## MgY2F8 (space group C2/m), uniaxially strained by +3% along [010]
DFT (PBEsol) results
static k value: 9.6